compound & space group & functional & remark & TiMnS₄–VMnS₄ mixing energy (C2/m endmembers as reference) [meV/atom] \\
\hline
TiVMn2S8 & P-1 & BEEF-vdW & doubtful: it includes the strain energy of another functional's geometry & 4.532 \\